DFT results

When SrCa8Sb6 [R-3, #148] is calculated with r²SCAN+rVV10, the Sb 5s electron count per atom (filled states) is 1.8, the VBM-referenced center of mass of the occupied Sb 5s partial DOS is -8.31 eV, the Sb 5p electron count per atom (filled states) is 5.0 and the VBM-referenced center of mass of the occupied Sb 5p partial DOS is -1.40 eV. When Pb3In2Cl8 [C2/m, #12] is calculated with r²SCAN+rVV10, the Cl 3p electron count per atom (filled states) is 5.4 and the VBM-referenced center of mass of the occupied Cl 3p partial DOS is -2.88 eV. When MgPt2Ag [I4/mmm, #139] is calculated with r2SCAN, the Pt 5d electron count per atom (filled states) is 9.3, the normalized first moment of the occupied Pt 5d projected density of states about E_F is -2.65 eV, the Ag 4d electron count per atom (filled states) is 9.8 and the normalized first moment of the occupied Ag 4d projected density of states about E_F is -4.68 eV. We ran r2SCAN on Zn2InVO6 [C2/c, #15] and found that its Zn 3d electron count per atom (filled states) is 9.9, its VBM-referenced center of mass of the occupied Zn 3d partial DOS is -4.22 eV, its In 5s electron count per atom (filled states) is 0.6, its VBM-referenced center of mass of the occupied In 5s partial DOS is -5.01 eV, its In 5p electron count per atom (filled states) is 0.7 and its VBM-referenced center of mass of the occupied In 5p partial DOS is -3.82 eV. We ran r²SCAN+U on CoMnCr2O6 [R3, #146] and found that its O 2p electron count per atom (filled states) is 5.0 and its VBM-referenced center of mass of the occupied O 2p partial DOS is -3.85 eV. We ran r2SCAN on Ta3Ge2 [P4/mbm, #127] and found that its Ta 5d electron count per atom (filled states) is 4.1, its normalized first moment of the occupied Ta 5d projected density of states about E_F is -3.01 eV, its Ge 4s electron count per atom (filled states) is 1.2, its normalized first moment of the occupied Ge 4s projected density of states about E_F is -10.56 eV, its Ge 4p electron count per atom (filled states) is 2.9 and its normalized first moment of the occupied Ge 4p projected density of states about E_F is -4.72 eV. We ran r²SCAN+rVV10 on Au3VTe4 [P-43m, #215] and found that its Te 5p electron count per atom (filled states) is 4.4 and its VBM-referenced center of mass of the occupied Te 5p partial DOS is -3.41 eV. When BaWN3 [C2, #5] is calculated with r2SCAN, the Ba 5p electron count per atom (filled states) is 6.0, the VBM-referenced center of mass of the occupied Ba 5p partial DOS is -12.65 eV, the W 5d electron count per atom (filled states) is 3.7, the VBM-referenced center of mass of the occupied W 5d partial DOS is -4.15 eV, the N 2p electron count per atom (filled states) is 4.0 and the VBM-referenced center of mass of the occupied N 2p partial DOS is -3.44 eV. We ran r2SCAN on LaCo2AlC [Cmcm, #63] and found that its La 5d electron count per atom (filled states) is 2.3, its normalized first moment of the occupied La 5d projected density of states about E_F is -2.86 eV, its La 4f electron count per atom (filled states) is 0.2, its normalized first moment of the occupied La 4f projected density of states about E_F is -2.01 eV, its Co 3d electron count per atom (filled states) is 7.8 and its normalized first moment of the occupied Co 3d projected density of states about E_F is -2.04 eV. We ran r²SCAN+rVV10 on InGa2AlSe6 [C2/c, #15] and found that its Al 3p electron count per atom (filled states) is 1.7, its Se 4p electron count per atom (filled states) is 4.5 and its VBM-referenced center of mass of the occupied Se 4p partial DOS is -2.72 eV. When Sr2IrZn2 [C2/m] is calculated with r2SCAN, the Ir 5d electron count per atom (filled states) is 8.8, the normalized first moment of the occupied Ir 5d projected density of states about E_F is -1.98 eV, the Zn 3d electron count per atom (filled states) is 10 and the normalized first moment of the occupied Zn 3d projected density of states about E_F is -7.36 eV. When Au8GaSb2 [C2/m, #12] is calculated with r2SCAN, the Sb 5s electron count per atom (filled states) is 1.8, the normalized first moment of the occupied Sb 5s projected density of states about E_F is -9.48 eV, the Sb 5p electron count per atom (filled states) is 3.3 and the normalized first moment of the occupied Sb 5p projected density of states about E_F is -3.73 eV. When Cs2NaAuBr6 [I4/mmm, #139] is calculated with r²SCAN+rVV10, the Cs 5p electron count per atom (filled states) is 6.0, the VBM-referenced center of mass of the occupied Cs 5p partial DOS is -6.72 eV, the Au 5d electron count per atom (filled states) is 9.2, the VBM-referenced center of mass of the occupied Au 5d partial DOS is -4.01 eV, the Br 4p electron count per atom (filled states) is 5.5 and the VBM-referenced center of mass of the occupied Br 4p partial DOS is -1.43 eV. When CsUPuO6 [Imma, #74] is calculated with r²SCAN+U, the Pu 6d electron count per atom (filled states) is 1.5, the VBM-referenced center of mass of the occupied Pu 6d partial DOS is -3.38 eV, the Pu 5f electron count per atom (filled states) is 4.6, the VBM-referenced center of mass of the occupied Pu 5f partial DOS is -1.82 eV, the O 2p electron count per atom (filled states) is 4.6 and the VBM-referenced center of mass of the occupied O 2p partial DOS is -2.43 eV. When Ni5Ir [Cmmm, #65] is calculated with r2SCAN, the Ni 3d electron count per atom (filled states) is 8.8, the normalized first moment of the occupied Ni 3d projected density of states about E_F is -2.40 eV, the Ir 5d electron count per atom (filled states) is 8.1 and the normalized first moment of the occupied Ir 5d projected density of states about E_F is -3.55 eV. When Ba2MgUSe5 [Cmc2_1, #36] is calculated with r²SCAN+rVV10, the Ba 5p electron count per atom (filled states) is 6.0, the VBM-referenced center of mass of the occupied Ba 5p partial DOS is -13.02 eV, the U 6d electron count per atom (filled states) is 2.4, the U 5f electron count per atom (filled states) is 2.9, the VBM-referenced center of mass of the occupied U 5f partial DOS is -0.95 eV and the Se 4p electron count per atom (filled states) is 5.0.